Simulation summary

ferroelectric orthorhombic (Pca2_1) Hf₀.₅Zr₀.₅O₂(001) sandwiched between RuAl(110) electrodes under short-circuit conditions, 8 cation planes thick, ordered alloy, CsCl-type RuAl strained to fit the film, abrupt single-domain model, polarization counted from cubic fluorite, with 1 O added for each outermost cation at its top interface
functional: TASK on r²SCAN+rVV10 geometries
remark: not checked against measurements; an electrode reconstructed; such voltages were far off in lab checks, mostly with the wrong sign
built-in voltage (ΦBn,top − ΦBn,bottom)/q at D = 0: -0.07 V

gaseous ZnCl(O2CH), name: chloro(formato)zinc
functional: G0W0@ωB97X-D3(BJ)//ωB97X-D3(BJ)
remark: not checked against measurements
negative of the energy of occupied level 8 relative to vacuum, counted from the highest, degenerate levels grouped: 16.5 eV
negative of the energy of occupied level 9 relative to vacuum, counted from the highest, degenerate levels grouped: 17.3 eV
negative of the energy of occupied level 10 relative to vacuum, counted from the highest, degenerate levels grouped: 18.6 eV
negative of the energy of occupied level 11 relative to vacuum, counted from the highest, degenerate levels grouped: 18.7 eV
negative of the energy of occupied level 12 relative to vacuum, counted from the highest, degenerate levels grouped: 18.9 eV
negative of the energy of occupied level 13 relative to vacuum, counted from the highest, degenerate levels grouped: 21.2 eV

Al(iPr-amd)Cl adsorbed on Al-terminated Ni2Al3(10-11), iPr-amd: N,N'-diisopropylacetamidinate
functional: r²SCAN+rVV10//rev-vdW-DF2
remark: the same calculation in rev-vdW-DF2 missed its lab check
formation energy w.r.t. Al(s) + CH₄(g) + NH₃(g) + HCl(g) + H₂(g): 3.23 eV

In-Ga-Zn oxide (amorphous, 10:1:1 metal atomic ratio), In atom (with a share of the trapped electrons; neighbours O at 2.09, 2.10, 2.10 and 2.32 Å; nearest metal In at 3.02 Å; 2.13 Å from the defect) at an O vacancy holding one H (charge -1; as H on metal; the missing O was bonded to 2 In and 1 Ga; nearest metals In at 1.6 Å, In at 2.1 Å, Ga at 2.4 Å, Zn at 3.6 Å and In at 3.9 Å)
functional: DFT-r2SCAN
remark: not checked against measurements; a learned potential made the glass; it may ionize in a larger cell; metals trap two of the electrons, and in HSE06 such forms are almost never as stable as charge +1; without the cell's charged background, about 0.2 eV higher per unit of positive charge; with the core hole its sign may differ
initial-state In 1s core-level shift (CLS) from the mean In binding energy in the defect-free film: 0.20 eV
defect-induced initial-state shift in the In 1s binding energy of the same atom: 0.12 eV

m-O₂Zr, Ga substitutional on Zr, spin state with total moment 3 μB for defect charge +2 and 2 μB for defect charge +1
functional: DD-r²SCAN
remark: the same atoms are lower as another defect; such values missed their lab check
effective phonon frequency ħΩ for charge state +2 in the +2/+1 configuration coordinate diagram: 35 meV
Franck–Condon relaxation energy in charge state +1 after a vertical transition from charge state +2: 1.26 eV
S (q = +1, from the q = +2 geometry): 30
effective phonon frequency ħΩ for charge state +1 in the +2/+1 configuration coordinate diagram: 38 meV
full width at half maximum of the emission band at 0 K for electron capture at charge +2: 0.57 eV

Ti on W's site in amorphous Ni55W45, mean over sites
functional: RPBE on r²SCAN geometries
remark: not checked against measurements; a learned potential made the glass; only 1 site gave a value
E_sub with μ_Ti and μ_W set to the bulk elements: -0.74 eV

decomposition of surface-bound MoOCl₄ to surface-bound MoCl₄ and O on Mo(110) with 5.3 coadsorbed CO per nm², supercell area of 1.12 nm²
functional: harmonic transition-state theory on r²SCAN+rVV10//rev-vdW-DF2
remark: the same calculation in rev-vdW-DF2 missed its lab check on clean surfaces' barriers; a pose with a barely broken bond is lower; an adsorbed state may be short-lived; it may split as it lands; the saddle has no imaginary mode on a rigid slab; the layer rearranges into a higher form than its reference, and a lower one may exist; may be too fast, as any rise to the separated fragments isn't counted; further bonds break past the saddle
log₁₀ of the forward rate constant kf (s⁻¹) at 200 °C: 12.0
log₁₀ of the forward rate constant kf (s⁻¹) at 300 °C: 12.0
log₁₀ of the forward rate constant kf (s⁻¹) at 400 °C: 12.1

hexagonal NV in P-6m2, hexagonal, vacancy-mediated Si diffusion, substitutional on the N site, paired with V_N
functional: RPBE on r²SCAN geometries
remark: the same calculation in r2SCAN missed its lab check; a structure wasn't relaxed in its final electronic state; an upper bound
Q at fixed vacancy concentration: 2.88 eV